First-principles data

a rearranged form of bare β-Si3N4(0001), after adsorbing 2.7 H per nm², 1.50 nm² cell; r2SCAN+rVV10 (remark: from a provisional projection); back-bond strength as mean ICOHP before modification, Si–N bonds that stay intact at surface Si bonding to 1 added H: -9.23 eV; post-modification mean ICOHP of surviving back bonds to N at surface Si bonded to 1 added H: -7.47 eV